Calculated properties

According to B3LYP-D3(BJ) saddle energies with OrbMol vibrations in transition-state theory and a hole-coating simulation, B(iPr)(N(C)CC(F)(F)F)2, 450 °C has a base-10 logarithm of the exposure in Pa·s needed to coat the hole of 8.50 and a log₁₀ of the slower surface's fractional coverage θ_slow of -2.70.
At the B3LYP-D3(BJ) saddle energies with OrbMol vibrations in transition-state theory and a hole-coating simulation level, GeMe2(SMe)(OMe), 200 °C shows a base-10 logarithm of the exposure in Pa·s needed to coat the hole of 8.38.
At the B3LYP-D3(BJ) saddle energies with OrbMol vibrations in transition-state theory and a hole-coating simulation level, SiHCl3 at 300 °C shows a base-10 logarithm of the exposure in Pa·s needed to coat the hole of 2.80.
At the B3LYP-D3(BJ) saddle energies with OrbMol vibrations in transition-state theory and a hole-coating simulation level, GeF(OEt)3, 200 °C shows a base-10 logarithm of the exposure in Pa·s needed to coat the hole of 5.90 and a log₁₀ of the slower surface's fractional coverage θ_slow of -0.85.